Simulation summary

We ran SOGGA on the neutral point defect Vac(Np) in B2 neptunium arsenide (32-atom cell) (remark: doubtful) and found that its density of states within about 0.4 eV of the Fermi level is 2.540 states/eV per atom, its spin polarisation near the Fermi level is 71.60 %, its net spin moment of the cell is 52.16 μB and its largest spin moment on one atom is 3.713 μB. When intermetallic Ni3Pt3Al2 (No. 69) is calculated with DFT (PBEsol) (remark: doubtful: the cell and its end members may not have kept one structure), the energy of mixing from Ni3Al and Pt3Al in the Pm-3m structure is -38.71 meV/atom. When a 2D form of Hf2TiS2Se4 (No. 12) (1 layer) is calculated with HSE06+D3, the cleavage energy is 0.26 J/m². We ran PET-OMat-S (machine-learned potential) on intermetallic Ti2TaFe (No. 123) and found that its elastic constant C44 is 65.18 GPa, its Poisson's ratio (Hill average) is 0.333, its longitudinal speed of sound in a polycrystal is 5.115 km/s, its transverse speed of sound in a polycrystal is 2.559 km/s and its elastic Debye temperature is 344.3 K. When an intermetallic Ag5Cu2(110) slab (No. 139) (10.0 Å film) is calculated with r2SCAN meta-GGA, the surface energy is 1.12 J/m². When the neutral point defect Al(Ag) in intermetallic TiCoAgAl (No. 99) (32-atom cell, from the pure elements) is calculated with PET-OMat-S (machine-learned potential), the formation energy is -0.27 eV. We ran r2SCAN meta-GGA on Hf4NiSi (P4/mcc) and found that its density of states within about 0.4 eV of the Fermi level is 0.884 states/eV per atom. We ran DFT (PBEsol) on a neutral Pt vacancy (6-fold site) in La2Pt6Pd2P (Cm) (33-atom cell, from the pure elements) and found that its formation energy is 1.25 eV. We ran mBEEF on the (10-10) surface of Cs2PbF6 (P-3m1) (11.1 Å film) and found that its electron affinity is 3.38 eV. We ran PET-MAD-S 1.6 (machine-learned potential) on scandium zinc germanide (Sc2Zn3Ge) (No. 69) and found that its highest zone-centre vibration of the computed cell is 255.5 cm⁻¹. We ran DFT (PBEsol) on the (001) face of calcium tin nitride (Ca4Sn2N) (No. 141) (14.3 Å film) and found that its surface energy is 0.62 J/m². When Nb9TeSe5 (No. 42) is calculated with r2SCAN+D3(BJ), the density is 7.592 g/cm³, the mean distance to the nearest neighbour is 2.701 Å, the lattice constant a is 4.812 Å, the lattice constant b is 14.47 Å, the lattice constant c is 17.07 Å and the mean distance from Te to its 5 nearest neighbours is 2.880 Å.